A nearest-neighbor Mg_Zr–Hᵢ pair in m-zirconium(IV) oxide was studied in DFT-r2SCAN (remark: the host may rearrange around Mg_Zr–H_i(+1)), where its metastable (0/+) level relative to the valence band maximum equals 0.53 eV.
Within r2SCAN with HSE06 band edges, P on Al's site in α-Al2O3 (R-3c) (in the growth that favours it most) (remark: further charges may be stable) is found to have a defect formation energy with E_F halfway between the VBM and CBM of 3.70 eV.
The (301) face of In₂GeS₄ (#62) (top layer 2 S, then 2 S and In, from the bulk band edges) was studied in DFT-HSE06, where its VBM depth below vacuum equals 6.22 eV.
The (101) surface of Ta5B2P (I4/mcm) (ending in half a plane of P over Ta) was studied in DFT-r2SCAN, where its half the trace of the surface stress tensor (tensile positive) equals 3.2 N/m.